- BiSe₂Ti (space group P6̄m2, No. 187): PET-OMat-S (machine-learned potential) (remark: without LO-TO splitting) ω_max(Γ) 316 cm-1
- In3GaP2Sb2 (space group C2), +3% biaxial strain in the (100) plane: MACE-MPA-0 (machine-learned potential) (remark: without LO-TO splitting) ω_max(Γ) 305 cm-1
- ordered Ti₂Mo₀.₅W₀.₅Al₃ (space group C2/m, No. 12), +1.6% [010] uniaxial strain: PET-OMat-S (machine-learned potential) (remark: without LO-TO splitting) ω_max(Γ) 349 cm-1
- ordered SrCdSi₀.₂₅Ge₀.₇₅ (space group I4mm, No. 107), in the Ca₄Cd₄SiGe₃ lattice: SevenNet-0 (machine-learned potential) (remark: without LO-TO splitting) ω_max(Γ) 224 cm-1
- CuSiZn₄ (space group P4/mmm, No. 123): PBEsol (remark: without LO-TO splitting) ω_max(Γ) 281 cm-1
- ordered SrZn₂In₀.₅Ga₀.₅Ge (space group Amm2, No. 38), in the Sr₂Zn₄AlGaGe₂ lattice: r2SCAN (remark: without LO-TO splitting) ω_max(Γ) 244 cm-1
- Sc₂Se₃ (space group Immm, No. 71), +0.5% [010] uniaxial strain: PET-OMat-S (machine-learned potential) (remark: without LO-TO splitting) ω_max(Γ) 267 cm-1
- HfZrAg (space group P4/nmm): HSE06 (remark: without LO-TO splitting) ω_max(Γ) 169 cm-1
- AgCuS₆Sc₂Sn₂ (space group Cm, No. 8), +2% [100] uniaxial strain: r2SCAN (remark: without LO-TO splitting) ω_max(Γ) 353 cm-1
- AlB2-type ZrB2 (space group P6/mmm), +6.75% shear strain between [11-20] and [1-100]: LDA (remark: without LO-TO splitting) ω_max(Γ) 880 cm-1
- Cd₄Hg₂S₃Se₂Te (space group Cm, No. 8), biaxially strained by -3.6% in the (001) plane: PBEsol (remark: without LO-TO splitting) ω_max(Γ) 300 cm-1
- InMg₂N (space group P6₃/mmc, No. 194): PET-MAD-S 1.6 (machine-learned potential) (remark: without LO-TO splitting) ω_max(Γ) 493 cm-1